Computed values

Cr4AlPbC2 (P-6m2) by DFT (PBEsol) => calculated VBM–CBM gap 0.00 eV
ordered In₁.₅Ga₀.₅O₃ (R3) by r2SCAN meta-GGA => calculated VBM–CBM gap 2.01 eV
BN (Fmm2), uniaxially strained by -2% along [010] by rev-vdW-DF2 => calculated VBM–CBM gap 3.23 eV [measured: unstrained BN (hexagonal, P63/mmc): band gap 6.0 eV]
CrGa₂O₄ (Fd3̄m) by DFT (PBEsol) (remark: not the ground state) => calculated VBM–CBM gap 0.00 eV
O₇ScSi₂Y (C2) by PBE0 => calculated VBM–CBM gap 7.55 eV
ordered Ga₀.₇₅Al₀.₂₅P₀.₅As₀.₅ (Pmm2) by DFT (PBEsol) => calculated VBM–CBM gap 1.07 eV
SiGe (Imm2) by r2SCAN meta-GGA => calculated VBM–CBM gap 0.66 eV [measured: Si0.5Ge0.5 (alloy, amorphous): optical gap 1.45 eV (film, hydrogenated a-Si,Ge:H, about 50 at.% Ge, glow discharge, Tauc plot)]
6H-ZnS (P63mc) by HSE06@PBE => calculated VBM–CBM gap 3.42 eV [measured: band gap 3.84 eV (6H)]